Relaxed structures from a DFT study of these cases:
- interstitial P in VSi2 (P6222)
- a neutral Si vacancy in VSi2 (P6222)
- P trapped at a vacancy of Si in VSi2 (P6222)
- a neutral V vacancy in VSi2 (P6222)
- P trapped at a vacancy of V in VSi2 (P6222)
- P migration by the interstitial mechanism in VSi2 (P6222); on the way P takes a site of Si and pushes that atom out

They can include metastable forms, forms that only their symmetry keeps from distorting, and reference structures, such as a clean host or a free molecule. Many lattices were held, and may come from another functional. Learned potentials proposed many of the starting structures, and made any amorphous part.

A supercell (1 P, 108 Si and 54 V atoms), relaxed in r2SCAN:
163
Lattice="0 0 12.6569 13.5951 0 0 -6.7976 11.7737 0" pbc="T T T"
Si 1.27 0.583 0.879
Si 10.059 3.343 0.878
Si 5.654 0.641 1.049
Si 10.181 0.651 1.047
V -1.132 1.963 0.97
V 3.416 1.962 1.038
V 7.914 1.963 1.038
Si 1.15 3.275 1.048
Si 5.676 3.284 1.049
Si -1.171 4.56 1.044
Si 7.848 4.582 1.048
V 10.186 5.891 1.045
V -5.654 9.808 1.046
Si -3.316 11.117 1.048
Si 5.703 11.139 1.044
Si 3.361 4.558 1.053
V 1.125 5.88 1.065
V 5.65 5.887 1.053
Si -1.099 7.213 1.058
Si 3.419 7.21 1.06
Si 7.955 7.216 1.053
Si -3.422 8.484 1.053
Si 1.114 8.49 1.06
Si 5.631 8.486 1.058
V -1.118 9.812 1.053
V 3.406 9.819 1.064
Si 1.171 11.141 1.053
Si 0.223 1.077 2.82
Si 11.108 2.85 2.819
V 6.811 0.006 3.168
V 11.378 0.075 3.19
Si 4.538 1.27 3.156
Si 9.043 1.284 3.159
Si 2.288 2.643 3.16
Si 6.792 2.655 3.156
V -0.049 3.851 3.188
V 4.519 3.92 3.168
V 9.039 3.954 3.151
Si 2.256 5.194 3.161
Si 6.779 5.212 3.168
Si -2.273 5.271 3.172
Si 0.002 6.581 3.172
Si 4.521 6.571 3.165
Si 9.052 6.581 3.161
V 2.266 7.85 3.175
V 6.795 7.841 3.165
V -2.263 7.858 3.165
Si -4.52 9.118 3.161
Si 0.012 9.128 3.165
Si 4.53 9.118 3.172
Si 6.805 10.429 3.172
Si -2.246 10.487 3.168
Si 2.276 10.506 3.161
V -4.506 11.745 3.151
P -1.133 1.963 4.218
Si 3.434 0.637 5.267
Si 7.97 0.644 5.278
V 1.045 1.958 5.251
V 5.665 1.963 5.265
V 10.285 1.968 5.251
Si 3.36 3.282 5.278
Si 7.896 3.289 5.267
Si 1.166 4.584 5.279
Si 5.684 4.555 5.274
Si 10.167 4.604 5.267
V -1.145 5.923 5.288
V 3.388 5.878 5.272
V 7.921 5.889 5.274
Si -3.427 7.225 5.278
Si 1.103 7.219 5.283
Si 5.638 7.189 5.271
Si -1.105 8.51 5.271
Si 3.429 8.48 5.283
Si 7.959 8.474 5.278
V -3.389 9.81 5.274
V 1.145 9.821 5.272
V 5.678 9.776 5.289
Si -5.634 11.095 5.267
Si -1.152 11.144 5.274
Si 3.367 11.115 5.279
Si 12.554 0.347 5.62
Si -1.222 3.578 5.62
Si 1.097 0.631 7.396
Si 5.643 0.645 7.379
Si 10.185 0.643 7.392
V 3.389 1.96 7.375
V 7.941 1.966 7.375
Si 1.144 3.283 7.392
Si 5.687 3.281 7.379
Si 10.233 3.294 7.396
Si 3.362 4.557 7.387
Si 7.899 4.559 7.381
V -3.396 5.899 7.393
V 1.141 5.902 7.401
V 5.658 5.874 7.386
Si 3.416 7.198 7.39
Si 7.96 7.206 7.386
Si -1.093 7.269 7.391
Si 5.626 8.43 7.391
Si -3.428 8.493 7.386
Si 1.116 8.501 7.39
V -1.125 9.825 7.386
V 3.391 9.797 7.4
V 7.928 9.8 7.393
Si -3.367 11.14 7.381
Si 1.171 11.143 7.386
V -1.133 1.962 7.469
Si -1.126 4.734 7.561
Si 5.658 10.965 7.561
V 6.798 0.004 9.488
V 11.318 0.002 9.525
Si 0.005 1.265 9.505
Si 4.533 1.28 9.481
Si 9.054 1.276 9.485
Si 2.275 2.649 9.485
Si 6.797 2.646 9.481
Si 11.325 2.661 9.505
V 0.012 3.923 9.525
V 4.532 3.921 9.488
V 9.058 3.932 9.491
Si -2.298 5.233 9.533
Si 2.265 5.196 9.501
Si 6.795 5.196 9.491
Si 0.004 6.593 9.511
Si 4.529 6.563 9.498
Si 9.055 6.582 9.491
V 2.266 7.85 9.502
V 6.799 7.839 9.5
V -2.267 7.86 9.5
Si -4.523 9.117 9.491
Si 0.003 9.136 9.498
Si 4.528 9.106 9.511
Si -2.262 10.503 9.491
Si 2.267 10.504 9.501
Si 6.831 10.466 9.533
V -4.526 11.767 9.491
Si 3.445 0.633 11.585
Si 7.963 0.637 11.595
Si 12.498 0.629 11.592
V 1.138 1.974 11.571
V 5.665 1.963 11.594
V 10.192 1.952 11.571
Si -1.168 3.297 11.592
Si 3.367 3.288 11.595
Si 7.885 3.293 11.585
Si 1.165 4.571 11.611
Si 5.681 4.566 11.598
Si 10.213 4.608 11.563
V -1.137 5.896 11.605
V 3.396 5.889 11.608
V 7.922 5.894 11.596
Si -3.429 7.223 11.605
Si 1.109 7.21 11.615
Si 5.632 7.21 11.605
Si -1.099 8.489 11.605
Si 3.423 8.489 11.615
Si 7.961 8.476 11.605
V -3.39 9.806 11.596
V 1.136 9.81 11.608
V 5.668 9.803 11.605
Si -5.681 11.092 11.563
Si -1.149 11.133 11.598
Si 3.367 11.128 11.611

A supercell (1 P, 108 Si and 54 V atoms), relaxed in r2SCAN:
163
Lattice="0 0 12.6569 13.5951 0 0 -6.7976 11.7737 0" pbc="T T T"
Si 4.527 3.896 0.005
V 3.365 2.005 1.031
Si -1.21 4.587 1.05
Si 7.992 4.606 1.046
V 5.658 5.846 1.032
Si 7.966 7.223 1.05
Si 1.093 0.591 1.063
Si 5.646 0.616 1.057
Si 10.192 0.625 1.054
V 7.993 1.945 1.069
V -1.107 1.976 1.055
P 1.136 3.288 1.06
Si 10.239 3.278 1.058
V -3.393 5.897 1.054
V 1.069 5.884 1.072
Si -1.128 7.229 1.051
Si 3.425 7.262 1.054
Si -3.429 8.5 1.056
Si 1.093 8.493 1.065
Si 5.645 8.485 1.06
V -1.135 9.823 1.055
V 3.403 9.804 1.054
V 7.928 9.809 1.05
Si -3.372 11.14 1.062
Si 1.173 11.132 1.064
Si 5.69 11.123 1.059
Si 6.044 3.192 1.36
Si 3.097 4.764 1.355
V 0.002 3.922 3.126
V 2.268 0.01 3.162
Si 9.111 1.236 3.175
Si -0.006 1.251 3.172
Si 4.539 1.291 3.159
Si 2.267 2.648 3.185
Si 11.338 2.644 3.162
V 4.527 3.921 3.175
V 9.079 3.914 3.178
Si -2.272 5.206 3.17
Si 6.809 5.192 3.165
Si -0.043 6.613 3.171
Si 4.526 6.561 3.168
Si 9.066 6.581 3.164
V 6.796 7.837 3.16
V -2.272 7.864 3.168
V 2.256 7.865 3.179
Si -4.532 9.131 3.162
Si -0.006 9.141 3.172
Si 4.533 9.117 3.17
Si -2.266 10.507 3.17
Si 2.273 10.48 3.171
Si 6.8 10.486 3.163
V 0.01 11.757 3.18
V 4.54 11.76 3.169
Si 6.922 2.531 3.331
Si 2.147 5.304 3.336
Si 3.425 0.636 5.265
Si 7.971 0.626 5.292
Si 12.49 0.632 5.277
V 1.128 1.961 5.268
V 5.661 1.955 5.303
V 10.208 1.96 5.28
Si -1.164 3.283 5.262
Si 3.37 3.295 5.277
Si 7.941 3.299 5.311
Si 1.112 4.548 5.306
Si 5.696 4.556 5.269
Si 10.238 4.565 5.272
V -1.139 5.892 5.279
V 3.401 5.893 5.303
V 7.936 5.887 5.268
Si -3.427 7.216 5.273
Si 1.093 7.222 5.289
Si 5.641 7.215 5.266
Si -1.113 8.496 5.279
Si 3.429 8.483 5.282
Si 7.957 8.491 5.264
V -3.401 9.815 5.27
V 1.134 9.812 5.282
V 5.669 9.809 5.272
Si -5.689 11.132 5.266
Si -1.163 11.141 5.283
Si 3.379 11.128 5.279
Si 1.125 3.3 7.343
Si 7.94 4.553 7.346
Si 1.091 0.627 7.369
Si 5.639 0.635 7.394
Si 10.168 0.634 7.385
V 3.405 1.956 7.355
V 7.937 1.963 7.388
V 12.456 1.959 7.376
Si 5.698 3.294 7.385
Si 10.236 3.284 7.382
Si -1.172 4.564 7.381
Si 3.367 4.556 7.386
V -3.39 5.891 7.374
V 1.127 5.886 7.386
V 5.66 5.893 7.355
Si -1.102 7.216 7.383
Si 3.425 7.215 7.393
Si 7.971 7.223 7.367
Si -3.419 8.496 7.378
Si 1.107 8.491 7.393
Si 5.634 8.483 7.376
V -5.665 9.812 7.377
V -1.13 9.814 7.388
V 3.396 9.809 7.388
Si -3.367 11.142 7.377
Si 1.159 11.133 7.394
Si 5.686 11.129 7.382
Si 2.132 2.523 9.323
Si 6.918 5.309 9.331
V 6.798 0.011 9.499
Si -0.042 1.244 9.497
Si 4.526 1.292 9.495
Si 9.067 1.271 9.494
Si 11.322 2.646 9.486
Si 6.808 2.659 9.491
V -0.012 3.916 9.479
V 4.533 3.927 9.475
V 9.077 3.936 9.478
Si -2.258 5.204 9.486
Si 2.257 5.197 9.485
Si -0.001 6.58 9.492
Si 4.536 6.56 9.493
Si 9.108 6.613 9.481
V 2.267 7.841 9.497
V -2.257 7.865 9.488
V 6.808 7.866 9.478
Si -4.524 9.143 9.486
Si 0.003 9.132 9.496
Si 4.533 9.117 9.488
Si -2.264 10.509 9.489
Si 2.265 10.493 9.496
Si 6.792 10.486 9.489
V -4.54 11.759 9.481
V 4.527 11.763 9.492
Si 3.038 3.192 11.274
Si 6.015 4.682 11.309
Si 3.42 0.617 11.606
Si 7.968 0.628 11.607
Si 12.466 0.629 11.613
V 1.072 1.97 11.649
V 5.669 1.999 11.625
V 10.205 1.955 11.604
Si 7.983 3.25 11.607
Si -1.193 3.288 11.59
Si 1.074 4.613 11.594
Si 10.236 4.574 11.595
V 3.396 5.844 11.629
V -1.14 5.897 11.601
V 7.988 5.907 11.586
Si -3.404 7.227 11.603
Si 1.097 7.226 11.61
Si 5.645 7.239 11.6
Si -1.104 8.502 11.601
Si 3.422 8.487 11.592
Si 7.97 8.494 11.593
V -3.394 9.824 11.603
V 1.133 9.812 11.608
V 5.662 9.805 11.603
Si -5.7 11.131 11.594
Si -1.157 11.142 11.598
Si 3.37 11.127 11.602

A supercell (1 P, 108 Si and 54 V atoms), relaxed in r2SCAN:
163
Lattice="0 0 12.6569 13.5951 0 0 -6.7976 11.7737 0" pbc="T T T"
Si 5.694 11.394 0.758
Si 5.623 8.296 0.862
Si 10.133 0.669 1.05
V 7.925 1.96 1.048
Si 1.18 3.305 1.045
Si 10.219 3.299 1.042
Si 3.375 4.554 1.049
Si 7.902 4.552 1.042
V -3.391 5.889 1.047
V 5.665 5.866 1.037
Si -1.089 7.212 1.047
Si -3.385 8.478 0.998
Si 5.644 0.633 1.051
Si 1.151 0.657 1.061
V -1.111 1.996 1.094
V 3.405 1.962 1.053
Si 5.694 3.273 1.053
Si -1.154 4.578 1.061
V 1.132 5.886 1.056
Si 3.398 7.187 1.058
Si 7.984 7.192 1.05
Si 1.107 8.491 1.056
V -1.124 9.813 1.057
V 3.456 9.805 1.096
V 7.884 9.815 1.103
Si -3.362 11.132 1.061
Si 1.166 11.129 1.052
Si 5.689 9.97 2.394
V 11.315 0.103 3.146
Si -4.359 8.962 3.114
V 2.305 0.074 3.187
P 0.007 1.266 3.171
Si 4.556 1.288 3.161
Si 9.052 1.287 3.168
Si 6.803 2.642 3.163
Si 2.306 2.674 3.161
Si 11.291 2.69 3.169
V -0.002 3.875 3.164
V 4.536 3.907 3.165
V 9.06 3.925 3.161
Si -2.264 5.2 3.165
Si 2.245 5.181 3.168
Si 6.804 5.178 3.159
Si 4.527 6.415 3.152
Si -0.017 6.549 3.163
Si 9.067 6.511 3.167
V -2.25 7.826 3.156
V 2.209 7.787 3.175
V 6.788 7.831 3.16
Si -0.003 9.115 3.169
Si -2.246 10.515 3.169
Si 2.255 10.509 3.171
V 0.007 11.769 3.163
Si 4.276 8.742 3.423
Si 7.453 10.285 3.573
V 1.128 1.971 5.242
V 5.669 9.815 5.216
Si 7.96 0.637 5.279
Si 12.485 0.64 5.271
Si 3.482 0.66 5.284
V 5.679 1.963 5.28
V 10.199 1.963 5.273
Si -1.179 3.304 5.283
Si 3.375 3.292 5.284
Si 7.904 3.285 5.272
Si 1.147 4.562 5.274
Si 5.694 4.553 5.28
Si 10.216 4.565 5.274
V -1.147 5.886 5.278
V 3.377 5.879 5.292
V 7.921 5.897 5.272
Si -3.421 7.208 5.277
Si 1.049 7.193 5.287
Si 5.617 7.196 5.28
Si -1.121 8.493 5.279
Si 7.971 8.468 5.318
V -3.395 9.816 5.279
V 1.111 9.814 5.286
Si -1.147 11.133 5.282
Si 3.375 11.131 5.265
Si 3.265 8.457 5.427
Si -5.589 11.266 5.487
Si 5.643 0.642 7.39
Si 10.166 0.643 7.373
V -1.134 1.965 7.374
V 3.405 1.97 7.394
V 7.93 1.966 7.381
Si 1.161 3.304 7.377
Si 5.694 3.286 7.387
Si 10.218 3.288 7.377
Si -1.166 4.567 7.387
Si 3.367 4.556 7.387
Si 7.902 4.561 7.377
V 1.128 5.883 7.391
V 5.661 5.887 7.383
V 10.191 5.887 7.382
Si -1.114 7.211 7.387
Si 3.427 7.181 7.422
Si 7.953 7.195 7.397
Si -3.431 8.491 7.389
Si 1.091 8.487 7.4
Si 5.636 8.5 7.369
V -5.657 9.813 7.411
V -1.135 9.812 7.39
V 3.395 9.823 7.406
Si -3.363 11.142 7.398
Si 1.164 11.138 7.39
Si 5.698 11.132 7.371
Si 1.118 0.721 7.455
V 2.268 0.008 9.505
V 6.798 -0.001 9.497
V 11.323 0.004 9.467
Si 0.014 1.308 9.472
Si 4.532 1.274 9.496
Si 9.065 1.273 9.486
Si 6.798 2.643 9.49
Si 2.27 2.663 9.498
Si 11.326 2.668 9.478
V 0 3.936 9.491
V 4.53 3.921 9.491
V 9.064 3.926 9.487
Si -2.267 5.21 9.489
Si 2.262 5.202 9.496
Si 6.799 5.191 9.484
Si -0.003 6.58 9.495
Si 4.52 6.559 9.477
Si 9.06 6.577 9.487
V 2.264 7.849 9.498
V -2.266 7.854 9.493
V 6.8 7.854 9.477
Si -4.532 9.126 9.499
Si -0.001 9.131 9.5
Si 4.533 9.118 9.485
Si -2.264 10.498 9.498
Si 2.263 10.501 9.499
Si 6.795 10.513 9.488
Si 12.46 0.788 11.463
Si 5.654 7.126 11.505
Si 3.429 0.637 11.608
Si 7.962 0.636 11.598
V 1.133 1.97 11.6
V 5.67 1.956 11.599
V 10.188 1.977 11.587
Si -1.167 3.328 11.607
Si 3.374 3.282 11.602
Si 7.909 3.28 11.594
Si 5.7 4.534 11.596
Si 1.163 4.569 11.599
Si 10.218 4.57 11.595
V -1.136 5.893 11.598
V 3.403 5.882 11.597
V 7.935 5.881 11.589
Si -3.433 7.205 11.583
Si 1.106 7.214 11.604
Si -1.106 8.492 11.599
Si 3.433 8.489 11.604
Si 7.949 8.497 11.607
V -3.403 9.817 11.596
V 1.14 9.811 11.605
V 5.661 9.814 11.559
Si -5.699 11.138 11.603
Si -1.158 11.132 11.603
Si 3.384 11.134 11.601

A supercell (1 P, 107 Si and 54 V atoms), relaxed in r2SCAN:
162
Lattice="0 0 12.6569 13.5951 0 0 -6.7976 11.7737 0" pbc="T T T"
Si -3.33 11.119 1.043
P 1.074 0.62 1.054
Si 5.642 0.642 1.052
Si 10.166 0.638 1.054
V -1.107 1.947 1.051
V 3.369 1.944 1.053
V 7.932 1.963 1.054
Si 1.167 3.329 1.065
Si 5.696 3.288 1.054
Si 10.225 3.285 1.052
Si -1.163 4.562 1.057
Si 3.377 4.565 1.057
Si 7.903 4.562 1.054
V -3.399 5.887 1.054
V 1.136 5.89 1.055
V 5.666 5.888 1.054
Si -1.104 7.212 1.054
Si 3.427 7.211 1.054
Si 7.958 7.212 1.056
Si -3.428 8.485 1.052
Si 1.107 8.488 1.054
Si 5.636 8.484 1.054
V -5.663 9.842 1.057
V -1.128 9.812 1.053
V 3.396 9.809 1.054
Si 1.161 11.136 1.054
Si 5.67 11.123 1.054
V 2.249 0.011 3.111
V 6.795 0.001 3.163
V 11.334 0.004 3.16
Si -0.007 1.28 3.182
Si 4.53 1.278 3.157
Si 9.064 1.276 3.164
Si 6.797 2.649 3.163
Si 11.329 2.649 3.159
Si 2.271 2.667 3.171
V -0.001 3.922 3.166
V 4.532 3.924 3.164
V 9.065 3.923 3.163
Si -2.267 5.2 3.165
Si 2.266 5.205 3.166
Si 6.798 5.2 3.164
Si -0.002 6.574 3.164
Si 4.532 6.573 3.165
Si 9.063 6.574 3.164
V -2.268 7.849 3.163
V 6.797 7.848 3.163
V 2.266 7.85 3.165
Si -4.534 9.126 3.158
Si 0 9.124 3.164
Si 4.53 9.123 3.164
Si -2.266 10.495 3.166
Si 2.266 10.498 3.163
Si 6.785 10.488 3.174
Si 3.418 0.637 5.261
Si 7.957 0.638 5.272
Si 12.486 0.637 5.279
V 1.132 1.963 5.272
V 5.661 1.961 5.271
V 10.195 1.963 5.273
Si -1.161 3.285 5.274
Si 3.374 3.287 5.277
Si 7.903 3.286 5.273
Si 1.159 4.562 5.276
Si 5.693 4.563 5.273
Si 10.223 4.562 5.274
V -1.133 5.886 5.274
V 3.398 5.887 5.275
V 7.93 5.887 5.273
Si -3.426 7.211 5.273
Si 1.105 7.21 5.274
Si 5.637 7.211 5.273
Si -1.107 8.487 5.272
Si 3.426 8.487 5.274
Si 7.959 8.488 5.271
V -3.401 9.81 5.27
V 1.133 9.811 5.273
V 5.665 9.812 5.275
Si -5.685 11.138 5.266
Si -1.163 11.137 5.272
Si 3.371 11.136 5.272
Si 1.104 0.637 7.383
Si 5.635 0.638 7.38
Si 10.168 0.638 7.382
V -1.132 1.962 7.385
V 3.397 1.961 7.382
V 7.93 1.962 7.382
Si 1.163 3.285 7.386
Si 5.692 3.286 7.383
Si 10.225 3.286 7.383
Si -1.161 4.561 7.384
Si 3.37 4.561 7.385
Si 7.902 4.562 7.383
V -3.398 5.887 7.382
V 1.133 5.886 7.384
V 5.664 5.886 7.383
Si -1.105 7.211 7.383
Si 3.427 7.211 7.384
Si 7.959 7.212 7.382
Si -3.428 8.488 7.381
Si 1.105 8.487 7.383
Si 5.636 8.487 7.383
V -5.665 9.812 7.38
V -1.134 9.812 7.38
V 3.399 9.812 7.382
Si -3.371 11.137 7.38
Si 1.161 11.136 7.382
Si 5.694 11.136 7.383
V 6.798 -0.001 9.49
V 11.331 0 9.491
Si 0.006 1.28 9.499
Si 4.534 1.277 9.488
Si 9.064 1.276 9.492
Si 2.261 2.642 9.504
Si 6.798 2.649 9.492
Si 11.331 2.649 9.494
V -0.002 3.923 9.495
V 4.529 3.922 9.495
V 9.063 3.924 9.493
Si -2.265 5.2 9.492
Si 2.266 5.197 9.494
Si 6.798 5.2 9.492
Si -0.001 6.572 9.493
Si 4.531 6.573 9.493
Si 9.062 6.573 9.492
V -2.267 7.849 9.492
V 2.266 7.849 9.493
V 6.798 7.848 9.492
Si -4.533 9.125 9.491
Si 0 9.124 9.491
Si 4.532 9.124 9.493
Si -2.267 10.497 9.49
Si 2.265 10.498 9.491
Si 6.795 10.495 9.486
V -4.531 11.773 9.493
Si 3.444 0.632 11.594
Si 7.958 0.639 11.6
Si 12.475 0.632 11.591
V 5.665 1.963 11.602
V 10.195 1.962 11.603
Si -1.16 3.283 11.607
Si 3.373 3.284 11.608
Si 7.903 3.286 11.601
Si 1.158 4.564 11.599
Si 5.692 4.562 11.602
Si 10.225 4.562 11.601
V -1.133 5.885 11.603
V 3.398 5.884 11.603
V 7.93 5.889 11.603
Si -3.426 7.21 11.601
Si 1.105 7.211 11.602
Si 5.638 7.21 11.601
Si -1.106 8.486 11.601
Si 3.427 8.487 11.602
Si 7.958 8.486 11.606
V -3.401 9.812 11.599
V 1.134 9.811 11.601
V 5.67 9.813 11.605
Si -5.691 11.126 11.583
Si -1.155 11.133 11.6
Si 3.369 11.134 11.601
V 1.135 1.942 11.655

A supercell (1 P, 108 Si and 53 V atoms), relaxed in r2SCAN:
162
Lattice="0 0 12.6569 13.5951 0 0 -6.7976 11.7737 0" pbc="T T T"
Si 5.649 0.646 1.048
V 3.41 1.981 1.017
Si 5.695 3.285 1.05
Si 10.236 3.279 1.05
Si -1.152 4.56 1.046
V -3.388 5.868 1.042
Si -1.092 7.199 1.046
Si -3.385 8.466 1.028
Si 1.112 8.483 1.044
V -1.136 9.81 1.042
Si 5.738 11.148 1.049
Si -3.364 11.18 1.009
Si 10.178 0.634 1.054
Si 1.205 0.695 1.057
V -1.107 1.961 1.062
V 7.94 1.959 1.051
Si 1.177 3.297 1.054
Si 7.909 4.55 1.05
Si 3.377 4.566 1.054
V 1.141 5.892 1.051
V 5.671 5.886 1.054
Si 3.431 7.211 1.053
Si 7.978 7.193 1.057
Si 5.641 8.483 1.059
V -5.605 9.812 1.118
V 3.406 9.81 1.057
Si 1.165 11.132 1.053
Si 4.534 1.347 3.133
Si -0.001 1.346 3.193
Si 9.064 1.272 3.163
Si 2.266 2.63 3.164
Si 6.791 2.637 3.16
Si 11.337 2.636 3.167
V -0.002 3.939 3.161
V 4.535 3.94 3.166
V 9.064 3.885 3.164
Si -2.251 5.177 3.16
Si 2.266 5.181 3.163
Si 6.784 5.177 3.166
Si 9.064 6.404 3.163
Si 0.004 6.554 3.163
Si 4.528 6.554 3.164
V -2.257 7.799 3.162
V 2.266 7.842 3.164
V 6.79 7.799 3.165
Si -4.531 8.781 3.163
Si 0.022 9.094 3.156
Si 4.51 9.094 3.171
Si -2.149 10.385 3.173
Si 6.679 10.385 3.154
Si 2.266 10.492 3.164
P -4.534 11.038 3.161
V -0.023 11.77 3.166
V 4.556 11.769 3.161
V -3.459 9.813 5.208
Si 7.949 0.635 5.273
Si 12.478 0.647 5.279
Si 3.327 0.697 5.269
V 1.123 1.981 5.31
V 5.64 1.961 5.265
V 10.187 1.959 5.276
Si -1.161 3.286 5.277
Si 3.357 3.297 5.273
Si 7.893 3.279 5.277
Si 1.155 4.567 5.273
Si 5.684 4.56 5.28
Si 10.218 4.551 5.276
V -1.139 5.886 5.273
V 3.391 5.893 5.276
V 7.92 5.868 5.285
Si -3.445 7.194 5.27
Si 1.102 7.21 5.274
Si 5.624 7.2 5.281
Si -1.109 8.484 5.267
Si 3.419 8.483 5.283
Si 7.917 8.467 5.298
V 1.126 9.81 5.27
V 5.668 9.81 5.285
Si -1.204 11.147 5.277
Si 3.368 11.132 5.273
Si -5.697 11.181 5.317
Si 5.625 0.64 7.379
Si 10.166 0.635 7.384
Si 1.107 0.66 7.418
V 3.4 1.972 7.396
V 7.925 1.957 7.382
V 12.458 1.962 7.39
Si 1.16 3.3 7.392
Si 5.688 3.282 7.384
Si 10.222 3.282 7.384
Si -1.165 4.566 7.384
Si 3.372 4.569 7.386
Si 7.898 4.555 7.387
V -3.399 5.888 7.38
V 1.13 5.892 7.383
V 5.663 5.884 7.388
Si -1.112 7.214 7.379
Si 3.426 7.211 7.389
Si 7.958 7.201 7.39
Si -3.433 8.496 7.37
Si 1.101 8.49 7.381
Si 5.637 8.486 7.391
V -1.138 9.816 7.371
V 3.401 9.811 7.384
V 7.926 9.812 7.387
Si -3.376 11.138 7.365
Si 1.154 11.132 7.379
Si 5.699 11.137 7.393
V 6.799 0.002 9.487
V 11.329 0.002 9.497
Si -0.003 1.277 9.497
Si 4.536 1.277 9.486
Si 9.064 1.277 9.492
Si 2.266 2.656 9.492
Si 6.8 2.651 9.489
Si 11.327 2.651 9.494
V -0.002 3.929 9.491
V 4.534 3.929 9.494
V 9.064 3.923 9.492
Si -2.268 5.201 9.49
Si 2.266 5.207 9.492
Si 6.8 5.201 9.494
Si -0.004 6.579 9.488
Si 4.535 6.579 9.496
Si 9.064 6.574 9.492
V -2.269 7.851 9.487
V 2.266 7.854 9.492
V 6.801 7.85 9.497
Si -4.532 9.122 9.492
Si -0.004 9.13 9.487
Si 4.536 9.129 9.496
Si -2.271 10.499 9.481
Si 2.266 10.498 9.492
Si 6.803 10.499 9.503
V -4.532 11.772 9.492
Si 7.961 0.634 11.6
Si 12.501 0.641 11.604
Si 3.425 0.66 11.566
V 1.132 1.972 11.587
V 5.67 1.962 11.593
V 10.203 1.956 11.602
Si -1.154 3.282 11.6
Si 3.373 3.3 11.592
Si 7.906 3.281 11.599
Si 1.16 4.569 11.598
Si 5.697 4.565 11.6
Si 10.228 4.554 11.596
V -1.131 5.883 11.595
V 3.402 5.892 11.601
V 7.932 5.888 11.602
Si -3.424 7.2 11.593
Si 1.107 7.21 11.595
Si 5.645 7.213 11.605
Si -1.106 8.486 11.593
Si 3.43 8.49 11.602
Si 7.964 8.496 11.614
V -3.394 9.812 11.596
V 1.131 9.811 11.6
V 5.67 9.815 11.612
Si -5.687 11.137 11.619
Si -1.166 11.136 11.591
Si 3.379 11.131 11.604
